crystal; symmetry; case; functional; remark; result
the gas-phase dissociation N2H4 → NH2 + NH2; -; parent molecule: hydrazine; r²SCAN-D4//ωB97X-D3(BJ); not checked against measurements; dissociation energy at 0 K 2.44 eV
cyclo[CH2CH2CH2CHCHCH] adsorbed on Mo/N-terminated β-Mo2N(001); -; -; rev-vdW-DF2; -; "net adsorbate charge (Bader partitioning of the electron density) -0.80 e; ΔΦ upon adsorption (1 adsorbate per 1.08 nm²) -0.58 eV; highest harmonic vibrational frequency of the adsorbate 3022 1/cm"
cyclo[CH(SiI₃)CHCHCHCH]* on Si-terminated PtSi(011) (lattice axes b < a < c); -; -; detailed balance with unit sticking on optB88-vdW//rev-vdW-DF2; the same calculation in rev-vdW-DF2 missed its lab check on binding energies; "log10 of the rate constant for desorption in s⁻¹ at 200 °C -5.0; log10 of the rate constant for desorption in s⁻¹ at 300 °C -0.7; log10 of the rate constant for desorption in s⁻¹ at 400 °C 2.3"
a-InGaZnO (In:Ga:Zn = 2:1:1); -; "O atom (bonded to 1 In, 2 Ga and 1 Zn; 2.55 Å from the defect) at an O vacancy holding two H (charge +2; as one H on metal and a hydroxyl; the missing O was bonded to 2 Ga and 1 Zn; nearest metals Ga at 1.8 Å, Ga at 1.9 Å, Zn at 2.1 Å, Ga at 2.5 Å and Ga at 3.7 Å)"; r2SCAN; "such values missed their lab check; a learned potential made the glass; the sign means little, as η is near 1"; "electric quadrupole coupling constant C_Q of the O-17 nucleus 3.80 MHz; asymmetry parameter of the nuclear quadrupole interaction 0.94"
an extra Cd atom in hydrogenated amorphous silicon carbonitride (SiCN:H) with 39% H; -; charge 0, mean over cells' lowest sites; HSE06 on r²SCAN geometries; "not checked against measurements; the glass is a bond-switching model"; solution energy relative to an isolated Cd atom 0.12 eV
an isolated pair of neutral Ca and Cu atoms; -; lowest electronic state found, the interaction energy over the bare nuclei's repulsion; scalar-relativistic r²SCAN; not checked against measurements; "Coulomb screening function at an internuclear distance of 1.8 Å 0.000205; Coulomb screening function at an internuclear distance of 2 Å -0.000142; Coulomb screening function at an internuclear distance of 2.2 Å -0.000364"
β-Si3N4(0001) with 6.0 NH2 and 6.0 NH per nm²; -; "C atom (in C8H11O2Si; bonded to 3 H and O; one of 2 alike) of the adsorbed product of the step N-H* + SiPh(OMe)3 → N-SiPh(OMe)2* + MeOH, coverage 0.67 per nm²"; PBEsol ΔSCF on r²SCAN+rVV10 geometries; "its lab check passed, but had no case like this; the product may have lower forms"; C 1s binding energy (referenced to the vacuum level of the adsorbate-free surface, calibrated to one measured line) 290.59 eV
zinc-blende BP; F-43m; interstitial O; HSE06; "a further charge may be stable; a lower state may be missing; this method missed its lab check"; only stable charge state 0.00 e
cubic SrTiO3; Pm-3m; Hf on Sr's site, with the pure elements as reservoirs; r²SCAN with HSE06 band edges; not checked against measurements; "E_form (E_F at midgap) -1.66 eV; thermodynamically stable charge state at E_F = E_VBM + E_g/2 2 e"
Si-I; -; Hᵢ center, charge -1, no free-carrier scattering; PBEsol (partly with r²SCAN force constants) + T-matrix and Boltzmann transport; "the same calculation in r2SCAN missed its lab check on dopants that give free carriers; from a small supercell, whose images affect the defect strongly"; "lattice thermal conductivity (LTC) with 1 × 10^17 defects/cm^3 at room temperature 131 W m⁻¹ K⁻¹; 300 K lattice thermal conductivity at a defect density of 1E18 cm-3 130 W m⁻¹ K⁻¹; k_L (300 K, defect conc. 1e19 cm⁻³) 124 W m⁻¹ K⁻¹; κ_latt(300 K) at a defect concentration of 1×10²⁰ cm⁻³ 98.9 W m⁻¹ K⁻¹; κ_ph (T = 300 K, n_def = 1 × 10²¹ cm⁻³) 57.7 W m⁻¹ K⁻¹"
the gas-phase dissociative electron attachment e⁻ + Mo(OH)4 → Mo(OH)3 + OH⁻; -; -; B2GP-PLYP-D3(BJ)//ωB97X-D3(BJ); not checked against measurements; thermochemical threshold E_th(0 K) 1.88 eV
gaseous VO(OMe)3⁺; -; doublet, cation of: trimethoxooxovanadium; ωB97X-D3(BJ); -; "lowest Hirshfeld spin population on any one OMe ligand 0.04; highest Hirshfeld spin density on a single methoxy group 0.94"
(1 1 1)-oriented RuAl surface; Pm3̄m; outer planes as cut: Al/Ru/Al/Ru at depths of 0.0/0.9/1.7/2.6 Å; optB88-vdW//rev-vdW-DF2; not checked against measurements; surface energy σ (at mid-range chemical potentials) 2.36 J m-2
an O vacancy with added H near the interface of amorphous Al2O3 on amorphous InGaZnO4; -; 5.1 Å into the amorphous Al2O3 from interface 1; HSE06; "one site in one model; a nearby site is lower; a lower state of another sort isn't counted; a lower structure may be missing; the passivant doesn't stay bonded at the defect; not checked against measurements"; "E_b (positive if bound) vs. interstitial H 5.2 Å into amorphous Al₂O₃, E_F at the valence band maximum of amorphous InGaZnO₄ 0.58 eV; H dissociation energy to interstitial H 5.2 Å into a-Al₂O₃, E_F at the CBM of a-InGaZnO₄ 0.58 eV"
Mo(PhEt)2 adsorbed on Mo(110) precovered with 9.1 NH per nm²; -; 1.75 nm² cell, PhEt: ethylbenzene; rev-vdW-DF2; the program warned about an electronic state; "max. C-C bond length (adsorbate) 1.53 Å; longest intra-adsorbate Mo-C bond length 2.30 Å"
a-InGaZnO (In:Ga:Zn = 1:1:2); -; "O atom (bonded to 1 In, 1 Ga and 1 Zn; 2.83 Å from the defect) at interstitial H (charge -1; as a hydroxyl; nearest metals Ga at 2.5 Å, Zn at 2.8 Å, In at 2.9 Å, Ga at 3.0 Å and Zn at 3.3 Å)"; LAK on r²SCAN geometries; "such values missed their lab check; a learned potential made the glass; metals trap two of the electrons, and in HSE06 such forms are almost never as stable as charge +1; includes a lasting rearrangement of the glass"; electric quadrupole coupling constant C_Q of the O-17 nucleus 4.56 MHz
bare wurtzite ZnO(10-10); -; reaction Zn* + Hacnac(g) → Zn(acnac)* + H* (on O) (acnac = 4-iminopent-2-en-2-olate) at a top Zn atom (originally bonded to 3 O), 1.34 nm² cell; rev-vdW-DF2//r²SCAN+rVV10; not checked against measurements; energy change on ligand uptake -1.87 eV
OH-terminated amorphous SiO₂ (4.1 OH nm⁻²); -; "bis(cyclopentadienyl)cobalt adsorbed on a full inhibitor layer of bis(dimethylamino)dimethylsilane (bound by SiMe2(NMe2)2 + H* → SiC4H12N* + C2H7N; 2.1 per nm²), 1.45 nm² cell, gas at 10 Pa"; transition-state theory on optB88-vdW//r²SCAN+rVV10; "not checked against measurements; one patch of a glass that a learned potential made; the slab has a lower form; with estimated vibrations"; lg θ_eq for molecular adsorption at 250 °C, with no reactions considered -3.7
reaction RuF₅(gas) + 5/6 (CH₃)₂NNH₂(gas) ⟶ Ru(solid) + 5/3 HCN(gas) + 5 HF(gas); -; -; rev-vdW-DF2; this method missed its lab check, putting depositions too far uphill; "reaction energy from total electronic energies -1.87 eV; free energy change of the reaction at 200 °C, 1 bar of each gas -5.37 eV; free energy change of the reaction at 300 °C, 1 bar of each gas -6.04 eV; free energy change of the reaction at 400 °C, 1 bar of each gas -6.70 eV"
the reaction CCCCC* → CCC* + C2* on Si-terminated Mo3Si(110); -; -; rev-vdW-DF2; not checked against measurements; ΔE_rxn (species adsorbed separately) 0.59 eV
conversion of aqueous [Pd(H₂O)₄]²⁺ to [Pd(C₅H₇O₂)(H₂O)₂]⁺ with uptake of one C₅H₇O₂⁻ and loss of 2 H₂O; -; ligand, in any protonation state: acetylacetonate; ωB97M-V/SMD//B3LYP-D4 with 12 explicit outer waters plus a DLPNO-CCSD(T) correction found without them; "the same calculation in ωB97M-V/SMD missed its lab check; the method's mean absolute error on like measurements is 2.3 log units; a structure keeps a stray imaginary mode"; decadic logarithm of the complexation constant at 25 °C 16.8
InGaZnO₄ (amorphous); -; "Zn atom (bonded to 4 O; 3.28 Å from the defect) at an O vacancy holding one H (charge -1; as H on metal; the missing O was bonded to 2 Ga and 2 Zn; nearest metals Zn at 2.0 Å, Ga at 2.0 Å, Zn at 2.0 Å, Ga at 2.4 Å and Zn at 3.3 Å)"; HSE06 on r²SCAN geometries; "such values missed their lab check; a learned potential made the glass; metals trap two of the electrons, and in HSE06 such forms are almost never as stable as charge +1; the sign means little, as η is near 1"; C_Q (e²qQ/h) of ⁶⁷Zn 24.3 MHz
4H-SiC; P6₃mc; B(C)–N(C) pair, 4H polytype, charge +1, spin 1/2, on the hexagonal site of C and the quasi-cubic site of C, about C1 symmetry, nucleus: Si with 3 C at 1.87 to 1.90 Å and 1 B at 2.00 Å, 2.0 Å from the atom with the most spin; PBEsol on HSE06 geometries; the isotropic part lacks core polarization; "²⁹Si isotropic hyperfine coupling constant -24.7 MHz; b(²⁹Si) (A∥ = a + 2b) -14.6 MHz"
Mg-Ti co-doped wurtzite Al₀.₆₇Sc₀.₃₃N with 8.33% Mg and 8.33% Ti on the cation sites; -; stress-free, one quasi-random Al24Sc16Ti4Mg4N48 cell, single domain; HSE06; "the same calculation in r2SCAN+rVV10 missed its lab check; functionals disagree widely"; effective thin-film piezoelectric constant d33,f, clamped in plane, along c 21.79 pm/V